Compound  Symmetry  lab value  Theory  Remark  Formation energy from the elements [eV per atom]
titanium diboride (TiB2)  #141  TiB2 (hexagonal, P6/mmm): formation enthalpy = -1.01 eV/atom  DFT-r2SCAN  -  -1.1
intermetallic La2ZnSn  #25  -  optB88-vdW  doubtful: it includes the strain energy of another functional's geometry  -0.5
Y2CuIn  P4/mmm  -  DFT-PBEsol  -  -0.4
ZnGa2SeS3  #8  -  DFT (LDA)  -  -0.8
intermetallic YAu5  #189  -  DFT-HSE06  -  -0.4
intermetallic TiTa2W3  #38  -  DFT-PBEsol  -  -0.1
intermetallic SrCa2Al  #123  -  DFT-PBEsol  -  -0.1
Ti2SeS  Imma  -  BEEF-vdW  doubtful: it relaxed to a cell whose proportions differ from the given one's by over 8%  -1.2
intermetallic CaIn2Sn2  #164  -  DFT-HSE06  doubtful: it includes the strain energy of another functional's geometry  -0.3
intermetallic BaAgSn  #129  -  DFT-r2SCAN  -  -0.5
ScZr3Sn2  P-4m2  -  DFT-r2SCAN  -  -0.5
IrAsTe  Pca21  -  BEEF-vdW  -  -0.4
B4PAs2Sb  #160  -  r2SCAN+D4  -  0.0
intermetallic Ag3In  #194  -  DFT-HSE06  doubtful: it includes the strain energy of another functional's geometry  -0.1
intermetallic IrPdCuAl  #216  -  SCAN  -  -0.6
ordered PbSe1.25S0.75  #8  -  rSCAN  doubtful: it includes the strain energy of another functional's geometry  -0.1
Cs5HBr3F  #8  -  SevenNet-l3i5 (machine-learned potential)  -  -1.7
indium gallium aluminum nitride InGaAl2N4  #111  -  PET-OMat-S+D3(BJ) (machine-learned potential)  -  -0.9
InMnGaF6  P312  -  DFT-HSE06  -  -2.6
Al4BSb5  #160  -  PET-OMAD-S (machine-learned potential)  -  0.1
Ge3SeTe2  Immm  -  DFT-PBEsol  -  -0.1
ScSi2NbO8  #119  -  TM  -  -3.0
intermetallic VAu3Cu2  #123  -  DFT-HSE06  not the ground state; doubtful  0.0
scandium boride Sc3B4  #71  -  SG4  -  -0.7